Calculated properties

isomerization of the cyclic adsorbate cyclo[C(C)CCHCHCH]* to ring-opened CCHCHCHCC* on Ru(0001); rev-vdW-DF2; C-C distance in the transition state (breaking bond): 1.97 Å; magnitude of the transition state's imaginary frequency (rigid slab): 356 cm-1; net Bader charge on the adsorbate in the transition state: -0.94 e; zero-point correction to the forward barrier: -0.06 eV
elementary step OCCHCO* + * → CHCO* + CO* on Co(0001); rev-vdW-DF2; C-C distance in the transition state (breaking bond): 1.73 Å; magnitude of the transition state's imaginary frequency (rigid slab): 292 cm-1; net Bader charge on the adsorbate in the transition state: -0.96 e; zero-point correction to the forward barrier: -0.06 eV
CH₂CCHC dissociation into CH₂C and CHC on the Si-terminated (011) surface of PtSi (lattice axes b < a < c); rev-vdW-DF2; C-C distance in the transition state (breaking bond): 2.40 Å; magnitude of the transition state's imaginary frequency (rigid slab): 329 cm-1; net Bader charge on the adsorbate in the transition state: -1.49 e; zero-point correction to the forward barrier: -0.14 eV
elementary step CCCHCHCC* + * → CHCHCC* + C2* on Mo(111); rev-vdW-DF2; C-C distance in the transition state (breaking bond): 1.68 Å; magnitude of the transition state's imaginary frequency (rigid slab): 250 cm-1; net Bader charge on the adsorbate in the transition state: -3.28 e; zero-point correction to the forward barrier: -0.07 eV
CHCCH* → CHC* + CH* on Ni/Si-terminated NiSi(111); rev-vdW-DF2 (remark: the barrier may be too low, as DFT didn't follow the whole path); C-C distance in the transition state (breaking bond): 2.10 Å; magnitude of the transition state's imaginary frequency (rigid slab): 302 cm-1; net Bader charge on the adsorbate in the transition state: -3.15 e; zero-point correction to the forward barrier: -0.07 eV
the reaction CCN* → CN* + C* on Al/Ni-terminated NiAl(110); rev-vdW-DF2; C-C distance in the transition state (breaking bond): 1.90 Å; magnitude of the transition state's imaginary frequency (rigid slab): 405 cm-1; net Bader charge on the adsorbate in the transition state: -1.96 e; zero-point correction to the forward barrier: -0.06 eV
reaction star-C4* → CCC* + C* on Al/Co-terminated CoAl(110), star-C4: three bare carbon atoms around a fourth; rev-vdW-DF2; C-C distance in the transition state (breaking bond): 2.01 Å; magnitude of the transition state's imaginary frequency (rigid slab): 416 cm-1; net Bader charge on the adsorbate in the transition state: -2.83 e; zero-point correction to the forward barrier: -0.05 eV
isomerization of the cyclic adsorbate cyclo[CCCH₂CHCHCHCHCH]* to ring-opened CH₂CHCHCHCHCHCC* on Cu(111); rev-vdW-DF2; C-C distance in the transition state (breaking bond): 2.36 Å; magnitude of the transition state's imaginary frequency (rigid slab): 173 cm-1; net Bader charge on the adsorbate in the transition state: -0.54 e; zero-point correction to the forward barrier: -0.04 eV
the reaction CHCO* → CH* + CO* on Rh(211); rev-vdW-DF2; C-C distance in the transition state (breaking bond): 1.64 Å; magnitude of the transition state's imaginary frequency (rigid slab): 283 cm-1; net Bader charge on the adsorbate in the transition state: -0.44 e; zero-point correction to the forward barrier: -0.06 eV
the reaction ring-C5* → CCCCC* on Ir(211), ring-C5: a ring of bare carbon atoms; rev-vdW-DF2; C-C distance in the transition state (breaking bond): 1.92 Å; magnitude of the transition state's imaginary frequency (rigid slab): 653 cm-1; net Bader charge on the adsorbate in the transition state: -1.08 e; zero-point correction to the forward barrier: -0.07 eV
CHCHC_ads → C₂H₂_ads + C_ads on Mo₂N(001) (β phase, Mo/N surface termination); rev-vdW-DF2 (remark: the surface itself rearranges); C-C distance in the transition state (breaking bond): 1.83 Å; magnitude of the transition state's imaginary frequency (rigid slab): 351 cm-1; net Bader charge on the adsorbate in the transition state: -1.24 e; zero-point correction to the forward barrier: -0.07 eV
reaction acac* → CH3C(CH)O* + CH3CO* on Si-terminated CoSi2(111), acac: acetylacetonate; rev-vdW-DF2; C-C distance in the transition state (breaking bond): 2.01 Å; magnitude of the transition state's imaginary frequency (rigid slab): 339 cm-1; net Bader charge on the adsorbate in the transition state: -2.01 e; zero-point correction to the forward barrier: -0.04 eV
the reaction CHC* → CH* + C* on Hf/N-terminated HfN(100); rev-vdW-DF2 (remark: the program warned about an electronic state); C-C distance in the transition state (breaking bond): 2.46 Å; magnitude of the transition state's imaginary frequency (rigid slab): 348 cm-1; net Bader charge on the adsorbate in the transition state: -1.28 e; zero-point correction to the forward barrier: -0.06 eV
decomposition of adsorbed CHCCHCHC to adsorbed CCHCHC and adsorbed CH on Al-terminated θ-CuAl₂(001); rev-vdW-DF2 (remark: the surface itself rearranges); C-C distance in the transition state (breaking bond): 2.10 Å; magnitude of the transition state's imaginary frequency (rigid slab): 338 cm-1; net Bader charge on the adsorbate in the transition state: -4.76 e; zero-point correction to the forward barrier: -0.09 eV
CCC(ads) → C2(ads) + C(ads) on mixed-terminated (Al/Ir) IrAl(110); rev-vdW-DF2; C-C distance in the transition state (breaking bond): 1.97 Å; magnitude of the transition state's imaginary frequency (rigid slab): 450 cm-1; net Bader charge on the adsorbate in the transition state: -1.70 e; zero-point correction to the forward barrier: -0.07 eV
the reaction CH3C(C)CH* → CH3CC* + CH* on Al-terminated RuAl(100); rev-vdW-DF2; C-C distance in the transition state (breaking bond): 2.25 Å; magnitude of the transition state's imaginary frequency (rigid slab): 300 cm-1; net Bader charge on the adsorbate in the transition state: -3.35 e; zero-point correction to the forward barrier: -0.15 eV
decomposition of surface-bound CHCCHCHC to surface-bound CCHCHC and CH on silicon-terminated NbSi₂(101̄2); rev-vdW-DF2 (remark: the saddle has no imaginary mode on a rigid slab; the barrier may be too low, as DFT didn't follow the whole path); C-C distance in the transition state (breaking bond): 2.38 Å; net Bader charge on the adsorbate in the transition state: -3.82 e; zero-point correction to the forward barrier: -0.05 eV
elementary step CHCH(O)CHCHC* + * → CCHCHCHO* + CH* on W(110); rev-vdW-DF2; C-C distance in the transition state (breaking bond): 2.00 Å; magnitude of the transition state's imaginary frequency (rigid slab): 376 cm-1; net Bader charge on the adsorbate in the transition state: -2.64 e; zero-point correction to the forward barrier: -0.04 eV
decomposition of adsorbed CCCCC to adsorbed CCCC and adsorbed atomic carbon on Si-terminated NiSi₂(111); rev-vdW-DF2 (remark: the surface itself rearranges); C-C distance in the transition state (breaking bond): 2.30 Å; magnitude of the transition state's imaginary frequency (rigid slab): 306 cm-1; net Bader charge on the adsorbate in the transition state: -3.78 e; zero-point correction to the forward barrier: -0.05 eV
reaction CHCHC* → CHC* + CH* on Si/Ti-terminated C54-TiSi2(131) (axes a < b < c); rev-vdW-DF2; C-C distance in the transition state (breaking bond): 2.15 Å; magnitude of the transition state's imaginary frequency (rigid slab): 274 cm-1; net Bader charge on the adsorbate in the transition state: -2.81 e; zero-point correction to the forward barrier: -0.09 eV
CHCHC dissociation into CHC and CH on the Si-terminated (011) surface of IrSi (lattice axes b < a < c); rev-vdW-DF2 (remark: the barrier may be far too high, as the path may not begin at the reactant's lowest pose); C-C distance in the transition state (breaking bond): 2.33 Å; magnitude of the transition state's imaginary frequency (rigid slab): 231 cm-1; net Bader charge on the adsorbate in the transition state: -1.09 e; zero-point correction to the forward barrier: -0.10 eV
the reaction CH2CCH2* → CH2C* + CH2* on Si-terminated tetragonal WSi2(112); rev-vdW-DF2 (remark: the surface itself rearranges); C-C distance in the transition state (breaking bond): 2.05 Å; magnitude of the transition state's imaginary frequency (rigid slab): 275 cm-1; net Bader charge on the adsorbate in the transition state: -2.34 e; zero-point correction to the forward barrier: -0.03 eV
C6* (chain) → CCCC* + C2* on Si-terminated TaSi₂(101̄2), chain-C6: a chain of bare carbon atoms; rev-vdW-DF2; C-C distance in the transition state (breaking bond): 2.21 Å; magnitude of the transition state's imaginary frequency (rigid slab): 240 cm-1; net Bader charge on the adsorbate in the transition state: -5.94 e; zero-point correction to the forward barrier: -0.09 eV
elementary step CHCCHCHC* + * → CCHCHC* + CH* on Ni(111); rev-vdW-DF2; C-C distance in the transition state (breaking bond): 1.93 Å; magnitude of the transition state's imaginary frequency (rigid slab): 466 cm-1; net Bader charge on the adsorbate in the transition state: -1.16 e; zero-point correction to the forward barrier: -0.06 eV